Simulation summary

compound; case; theory; remark; result
amorphous SiO₂ with 4.1 OH/nm²; "reaction [C2H5O]* + MoOCl4 → Cl* + [C2H5O]MoOCl3 at a full inhibitor layer of ethanol (bound by EtOH + OH* → C2H5O* + H2O; 3.4 per nm²), less one molecule per cell,, 1.45 nm² supercell, gas pressure 10 Pa"; transition-state theory on ωB97M-V//r2SCAN+rVV10; "not checked against measurements; one patch of a glass that a learned potential made; the slab has a lower form; with estimated vibrations"; log10 of the rate constant of the reaction from the adsorbed state in s⁻¹ (400 °C) 2.4
amorphous HfO₂ with 6.7 OH/nm²; "reaction O-[C3H9Si]* + Ru(EtCp)2 → O-Ru(EtCp)* + [C3H9Si]EtCp (Ru(EtCp)2 = bis(ethylcyclopentadienyl)ruthenium) at a full inhibitor layer of (dimethylamino)trimethylsilane (bound by SiMe3(NMe2) + H* → SiC3H9* + C2H7N; 2.5 per nm²), 1.19 nm² supercell, gas pressure 10 Pa"; transition-state theory on ωB97M-V//r2SCAN+rVV10; "not checked against measurements; from a constrained structure, not a true saddle; one patch of a glass that a learned potential made; with estimated vibrations"; log10 of the rate constant of the reaction from the adsorbed state in s⁻¹ (250 °C) -37.4
β-Si₃N₄(0001) with 6.0 × 10¹⁴ cm⁻² OH and 6.0 × 10¹⁴ cm⁻² NH; reaction N-H* + Hf(OiPr)4 → N-Hf(OiPr)3* + iPrOH (Hf(OiPr)4 = tetraisopropoxohafnium), 1.50 nm² supercell, gas pressure 10 Pa; transition-state theory on ωB97M-V//r2SCAN+rVV10; "r2SCAN+rVV10 missed its lab check on sticking probabilities; a lower path may exist; the slab has a lower form; with estimated vibrations"; log10 of the rate constant of the reaction from the adsorbed state in s⁻¹ (250 °C) 1.2